Simulation summary

Task: estimate the DFT-r2SCAN result for rhombohedral V6CN3 (R3, #146).
Answer: single-crystal elastic constant C11 497 GPa, single-crystal elastic constant C12 161 GPa, single-crystal elastic constant C13 218 GPa, single-crystal elastic constant C33 457 GPa, single-crystal elastic constant C44 138 GPa and single-crystal elastic constant C14 -13.2 GPa